We ran r2SCAN on BaNi2Rh (Pmmn) and found that its occupation n_5p per Ba atom is 6.0, its DOS-weighted average of E − EF over occupied Ba 5p states is -13.49 eV, its occupation n_3d per Ni atom is 8.9, its DOS-weighted average of E − EF over occupied Ni 3d states is -1.65 eV, its occupation n_4d per Rh atom is 8.5 and its DOS-weighted average of E − EF over occupied Rh 4d states is -2.52 eV.